First-principles data

## Co(Me-amd)2 adsorbed on Co/Si-terminated CoSi(100), Me-amd: N,N'-dimethylacetamidinate
RPBE//rev-vdW-DF2 results
remark: the same calculation in rev-vdW-DF2 missed its lab check
energy of adsorption (negative = exothermic): -2.43 eV
formation energy relative to Co(s), CH4(g), NH3(g) and H2(g): 9.82 eV

## gas-phase reaction H2O + cyclo[NHSiH2NHSiH2] → NH2SiH2NHSiH2OH, second reactant: a molecular model of a silazane ring of two Si; surface modeled: silicon nitride
r2SCAN-D4//ωB97X-D3(BJ) results
remark: not checked against measurements; a structure keeps a stray imaginary mode
298 K activation enthalpy for the singlet channel measured from the separated-reactant asymptote: 39.7 kJ mol⁻¹

## gas-phase dissociation SiMe(OH)3⁺ → Si(OH)3 + CH3⁺
ωB97M-V//ωB97X-D3(BJ) results
remark: not checked against measurements
fragmentation energy at 0 K: 4.02 eV

## α-Al2O3 (R-3c, No. 167), Al-site Si (Si_Al), +1 charge state, 1 × 10²⁰ defects per cm³, excluding scattering by free carriers, isotropic average
HSE06 (partly with r2SCAN force constants) + T-matrix and Boltzmann transport results
remark: the same calculation in r2SCAN missed its lab check on dopants that give free carriers; the defect's scattering is probably a little low
κL (300 K, defect IFC perturbation only): 36.0 W/m-K